We ran RPBE//r2SCAN+rVV10 on the etch step (*O)3SiF + HF(g) + H2O(g) → (*O)2SiF2 + *OH + H2O(g) (HF breaking the Si-O back bond, with H2O as the proton's relay) on amorphous SiO<sub>2</sub> surface with 1.4 free OH/nm² (at the Si atom initially bonded to one F (1.58 Å) and three O (1.63, 1.63, 1.65 Å), 1.65 Å bond cleaved, 1.45 nm² surface cell) (remark: r2SCAN+rVV10 missed its lab check on barriers; a barrierless path may exist; a lower path may exist; one patch of a glass that a learned potential made; one site of one small amorphous model; other bonds change too; the saddle covers only part of the step; the surface is metastable, as it has a lower form) and found that its barrier height ΔE‡ above the adsorbed pre-reaction complex is 1.24 eV, its TS energy relative to isolated reactants is 0.84 eV and its energy barrier for the back reaction from the adsorbed product complex is 2.58 eV.

We ran HSE06-D3(BJ)//r2SCAN+rVV10 on the reaction AsH3(g) + H* → AsH2* + H2(g) (exchange with a surface group; the two bonds swap partners) at a surface Sn atom next to Ge on hydrogen-terminated Ge(001)-2×1 surface (2.56 nm² supercell) (remark: not checked against measurements) and found that its ΔE‡ (from the adsorbed state) is 1.57 eV, its E<sub>TS</sub> relative to separated reactants is 1.26 eV, its reverse barrier height with respect to the products in their adsorbed state is 2.08 eV and its energetic span δE, max(E<sub>j</sub> − E<sub>i</sub>) with state j after state i, desorption included is 1.57 eV.